Simulation summary

- C4H8N2NiO6 (space group P21/c): r2SCAN+U+rVV10 electron occupation of the 2p subshell per nitrogen atom 4.1, normalized first moment of the occupied N 2p projected density of states about the VBM -5.72 eV, electron occupation of the 1s subshell per hydrogen atom 0.7, normalized first moment of the occupied H 1s projected density of states about the VBM -6.91 eV, electron occupation of the 3d subshell per nickel atom 8.2, normalized first moment of the occupied Ni 3d projected density of states about the VBM -2.13 eV
- Au$_6$InZr (space group C2/m, monoclinic): r2SCAN meta-GGA electron occupation of the 4d subshell per zirconium atom 3.1, occupied Zr 4d band center relative to the Fermi level -3.20 eV, electron occupation of the 5d subshell per gold atom 9.7, occupied Au 5d band center relative to the Fermi level -4.97 eV, electron occupation of the 5s subshell per indium atom 1.4, occupied In 5s band center relative to the Fermi level -6.19 eV
- H$_3$LiRh (space group Pm-3m, cubic): r2SCAN meta-GGA electron occupation of the 4d subshell per rhodium atom 8.5, occupied Rh 4d band center relative to the Fermi level -2.80 eV, electron occupation of the 1s subshell per hydrogen atom 1.2, occupied H 1s band center relative to the Fermi level -5.78 eV
- Hf2FePdBi2 (space group I-42d): r2SCAN meta-GGA electron occupation of the 5d subshell per hafnium atom 3.0, normalized first moment of the occupied Hf 5d projected density of states about the VBM -2.18 eV, electron occupation of the 3d subshell per iron atom 7.2, normalized first moment of the occupied Fe 3d projected density of states about the VBM -0.99 eV, electron occupation of the 4d subshell per palladium atom 9.2, normalized first moment of the occupied Pd 4d projected density of states about the VBM -4.21 eV
- HfZn$_8$ (space group I4/mmm, tetragonal): r2SCAN meta-GGA electron occupation of the 5d subshell per hafnium atom 4.2, occupied Hf 5d band center relative to the Fermi level -2.30 eV, electron occupation of the 3d subshell per zinc atom 10, occupied Zn 3d band center relative to the Fermi level -7.85 eV
- Ba$_4$OSb$_2$ (space group I4mm, tetragonal): r2SCAN+rVV10 electron occupation of the 2p subshell per oxygen atom 5.3, normalized first moment of the occupied O 2p projected density of states about the VBM -2.84 eV
- SrCuF6 (space group R-3m): r2SCAN meta-GGA electron occupation of the 3d subshell per copper atom 8.6, occupied Cu 3d band center relative to the Fermi level -4.37 eV, electron occupation of the 2p subshell per fluorine atom 5.6, occupied F 2p band center relative to the Fermi level -2.31 eV
- Ac4Cu3GaO12 (space group Im-3m): r2SCAN meta-GGA electron occupation of the 6d subshell per actinium atom 1.0, occupied Ac 6d band center relative to the Fermi level -2.95 eV, electron occupation of the 5f subshell per actinium atom 0.4, occupied Ac 5f band center relative to the Fermi level -2.69 eV, electron occupation of the 2p subshell per oxygen atom 4.8, occupied O 2p band center relative to the Fermi level -2.57 eV
- F$_8$Fr$_3$Mo (space group I-42m, tetragonal): r2SCAN+U electron occupation of the 4d subshell per molybdenum atom 3.1, normalized first moment of the occupied Mo 4d projected density of states about the VBM -4.72 eV, electron occupation of the 2p subshell per fluorine atom 5.6, normalized first moment of the occupied F 2p projected density of states about the VBM -3.33 eV
- Ba$_3$Zn$_2$ (space group P4/mmm, tetragonal): r2SCAN meta-GGA electron occupation of the 5p subshell per barium atom 6.0, occupied Ba 5p band center relative to the Fermi level -14.29 eV, electron occupation of the 3d subshell per zinc atom 10, occupied Zn 3d band center relative to the Fermi level -7.19 eV
- La$_6$SbSn$_2$Te$_3$ (space group C2/m, monoclinic): r2SCAN+rVV10 electron occupation of the 5d subshell per lanthanum atom 2.0, occupied La 5d band center relative to the Fermi level -2.42 eV, electron occupation of the 4f subshell per lanthanum atom 0.1, occupied La 4f band center relative to the Fermi level -1.77 eV, electron occupation of the 5s subshell per tin atom 1.4, occupied Sn 5s band center relative to the Fermi level -6.72 eV
- C12H6Br4 (space group C2/c): r2SCAN+rVV10 electron occupation of the 2p subshell per carbon atom 3.0, electron occupation of the 1s subshell per hydrogen atom 0.7, normalized first moment of the occupied H 1s projected density of states about the VBM -5.83 eV, electron occupation of the 4p subshell per bromine atom 5.1, normalized first moment of the occupied Br 4p projected density of states about the VBM -2.30 eV
- LaBi2O4I (space group P4/mmm): r2SCAN meta-GGA electron occupation of the 5d subshell per lanthanum atom 1.1, normalized first moment of the occupied La 5d projected density of states about the VBM -2.90 eV, electron occupation of the 4f subshell per lanthanum atom 0.2, normalized first moment of the occupied La 4f projected density of states about the VBM -1.70 eV, electron occupation of the 6s subshell per bismuth atom 1.7, normalized first moment of the occupied Bi 6s projected density of states about the VBM -8.65 eV
- OsOF4 (space group P21/c): r2SCAN+rVV10 electron occupation of the 5d subshell per osmium atom 4.9, normalized first moment of the occupied Os 5d projected density of states about the VBM -5.39 eV, electron occupation of the 2p subshell per oxygen atom 4.2, normalized first moment of the occupied O 2p projected density of states about the VBM -5.03 eV, electron occupation of the 2p subshell per fluorine atom 5.5, normalized first moment of the occupied F 2p projected density of states about the VBM -4.65 eV
- LaO$_9$Te$_2$Tl$_3$ (space group P6$_3$/mmc, hexagonal): r2SCAN meta-GGA electron occupation of the 6s subshell per thallium atom 1.9, normalized first moment of the occupied Tl 6s projected density of states about the VBM -2.77 eV, electron occupation of the 6p subshell per thallium atom 0.5, normalized first moment of the occupied Tl 6p projected density of states about the VBM -2.65 eV, electron occupation of the 5d subshell per lanthanum atom 1.2, normalized first moment of the occupied La 5d projected density of states about the VBM -3.40 eV
- La2NI2F (space group Ibam): r2SCAN+rVV10 electron occupation of the 5p subshell per iodine atom 5.3, normalized first moment of the occupied I 5p projected density of states about the VBM -1.82 eV, electron occupation of the 2p subshell per fluorine atom 5.5, normalized first moment of the occupied F 2p projected density of states about the VBM -5.51 eV
- CsO$_8$S$_2$Tl (space group P-3, trigonal): r2SCAN meta-GGA electron occupation of the 3p subshell per sulfur atom 1.2, normalized first moment of the occupied S 3p projected density of states about the VBM -5.76 eV, electron occupation of the 2p subshell per oxygen atom 4.9, normalized first moment of the occupied O 2p projected density of states about the VBM -2.60 eV
- Cl$_9$PTe (space group Ima2, orthorhombic): r2SCAN+rVV10 electron occupation of the 3p subshell per phosphorus atom 1.6, normalized first moment of the occupied P 3p projected density of states about the VBM -7.69 eV, electron occupation of the 5s subshell per tellurium atom 1.9, normalized first moment of the occupied Te 5s projected density of states about the VBM -10.90 eV, electron occupation of the 5p subshell per tellurium atom 2.6, electron occupation of the 3p subshell per chlorine atom 5.3
- MnO$_4$Sb (space group Pbcn, orthorhombic): r2SCAN+U electron occupation of the 2p subshell per oxygen atom 5.1, normalized first moment of the occupied O 2p projected density of states about the VBM -3.60 eV
- Al$_2$CoNiRh$_2$Ti$_2$ (space group P-4m2, tetragonal): r2SCAN meta-GGA electron occupation of the 4d subshell per rhodium atom 8.4, occupied Rh 4d band center relative to the Fermi level -3.55 eV, electron occupation of the 3p subshell per aluminum atom 2.5, occupied Al 3p band center relative to the Fermi level -3.68 eV
- GaTh (space group Pnma, orthorhombic): r2SCAN meta-GGA electron occupation of the 4p subshell per gallium atom 2.1, occupied Ga 4p band center relative to the Fermi level -1.98 eV
- Sc4Ga2S (space group C2/m): r2SCAN meta-GGA electron occupation of the 3p subshell per sulfur atom 4.6, occupied S 3p band center relative to the Fermi level -5.35 eV
- I$_{12}$Sr$_7$Te (space group R-3, rhombohedral): r2SCAN+rVV10 electron occupation of the 5s subshell per tellurium atom 1.9, normalized first moment of the occupied Te 5s projected density of states about the VBM -9.00 eV, electron occupation of the 5p subshell per tellurium atom 5.5, normalized first moment of the occupied Te 5p projected density of states about the VBM -0.50 eV, electron occupation of the 5p subshell per iodine atom 5.7, normalized first moment of the occupied I 5p projected density of states about the VBM -1.08 eV
- B$_4$LaO$_{12}$Tl$_3$ (space group R32, rhombohedral): r2SCAN meta-GGA electron occupation of the 4f subshell per lanthanum atom 0.2, normalized first moment of the occupied La 4f projected density of states about the VBM -2.37 eV, electron occupation of the 2p subshell per boron atom 1.0, normalized first moment of the occupied B 2p projected density of states about the VBM -4.41 eV, electron occupation of the 2p subshell per oxygen atom 4.9, normalized first moment of the occupied O 2p projected density of states about the VBM -2.90 eV
- Cs$_2$I$_5$PaS (space group I4mm, tetragonal): r2SCAN+rVV10 electron occupation of the 5p subshell per cesium atom 6.0, normalized first moment of the occupied Cs 5p projected density of states about the VBM -7.54 eV, electron occupation of the 6d subshell per protactinium atom 2.9, electron occupation of the 5f subshell per protactinium atom 1.7, normalized first moment of the occupied Pa 5f projected density of states about the VBM -0.84 eV, electron occupation of the 3p subshell per sulfur atom 4.4
- Ba2Y(BO3)2Cl (space group P21/m): r2SCAN meta-GGA electron occupation of the 2p subshell per oxygen atom 5.0, normalized first moment of the occupied O 2p projected density of states about the VBM -2.40 eV, electron occupation of the 3p subshell per chlorine atom 5.8, normalized first moment of the occupied Cl 3p projected density of states about the VBM -2.13 eV
- HfNSc$_2$Zn (space group P4/mmm, tetragonal): r2SCAN meta-GGA electron occupation of the 2p subshell per nitrogen atom 4.2, occupied N 2p band center relative to the Fermi level -4.90 eV
- BaCr$_2$FeO$_8$ (space group C2/m, monoclinic): r2SCAN+U electron occupation of the 5p subshell per barium atom 5.9, normalized first moment of the occupied Ba 5p projected density of states about the VBM -12.30 eV, electron occupation of the 3d subshell per iron atom 6.0, normalized first moment of the occupied Fe 3d projected density of states about the VBM -4.20 eV, electron occupation of the 3d subshell per chromium atom 3.9, normalized first moment of the occupied Cr 3d projected density of states about the VBM -5.63 eV
- Ba2Cu2SeSF2 (space group P4mm): r2SCAN meta-GGA electron occupation of the 3p subshell per sulfur atom 5.1, normalized first moment of the occupied S 3p projected density of states about the VBM -3.68 eV, electron occupation of the 2p subshell per fluorine atom 5.7, normalized first moment of the occupied F 2p projected density of states about the VBM -5.61 eV
- Cr2MnAuN (space group Pmm2): r2SCAN meta-GGA electron occupation of the 2p subshell per nitrogen atom 4.3, occupied N 2p band center relative to the Fermi level -5.62 eV
- As$_3$Ba$_2$PdPt$_4$ (space group P-4m2, tetragonal): r2SCAN meta-GGA electron occupation of the 5p subshell per barium atom 6.0, occupied Ba 5p band center relative to the Fermi level -13.06 eV, electron occupation of the 4d subshell per palladium atom 9.4, occupied Pd 4d band center relative to the Fermi level -2.37 eV, electron occupation of the 5d subshell per platinum atom 9.1, occupied Pt 5d band center relative to the Fermi level -3.26 eV
- La$_{12}$SnZn$_5$ (space group Immm, orthorhombic): r2SCAN meta-GGA electron occupation of the 5s subshell per tin atom 1.4, occupied Sn 5s band center relative to the Fermi level -7.08 eV, electron occupation of the 5p subshell per tin atom 3.0, occupied Sn 5p band center relative to the Fermi level -1.78 eV